Computed values

compound, symmetry, case, method, remark, result
the aqueous oxidation of the Si-H bond of Si(GeH3)(SiH3)(OH)-H (a cluster model of SiGe) by peracetic acid, -, "3 further explicit waters, etchant at 1 mol/L, multistep oxidation", ωB97M-V/SMD//B3LYP-D4, this method missed its lab check; the change with temperature is unreliable, "Gibbs energy barrier at 80 °C (largest rise from the reactants or any minimum reached first) 112.2 kJ/mol; log10 of the Eyring rate per bond in s⁻¹ (80 °C, 1 mol/L of etchant) -3.7"
titanium atom replacing nickel at the Σ3 [1-10](111) symmetric tilt grain boundary in NiAl of CsCl type, -, "one Ni atom replaced by solute per 0.57 nm² of GB, 1.2 Å from the boundary plane", DFT (r2SCAN), not checked against measurements, segregation energy from a substitutional site in bulk NiAl (negative if bound) 0.03 eV
MoSi2, I4/mmm, Na on Si's site, RPBE on r2SCAN geometries, not checked against measurements; may not be converged with the cell's size, solution energy (against bulk Na and bulk Si) 3.40 eV
bare Ru(0001), -, "reaction HfCpCl3 → Hf(C5H5)Cl2* + Cl* (HfCpCl3 = trichloro(cyclopentadienyl)hafnium), 1.01 nm² cell, gas at 10 Pa", transition-state theory on r2SCAN+rVV10, "this method missed its lab check on sticking probabilities; the adsorbed molecule has a nearly broken bond; the product can fall back, so it assumes a further step that takes 1 s", "log10 of the net rate per site in s⁻¹, ignoring competing reactions (150 °C) -4.8; log10 of the net rate per site in s⁻¹, ignoring competing reactions (250 °C) -3.8; log10 of the net rate per site in s⁻¹, ignoring competing reactions (350 °C) -3.1; log10 of the net rate per site in s⁻¹, ignoring competing reactions (450 °C) -2.7"